Computed values

[HSE06 hybrid DFT] orthorhombic OsTeS [Pbca]: calculated direct gap E_g^dir = 0.87 eV, calculated band gap in the presence of spin-orbit coupling = 0.81 eV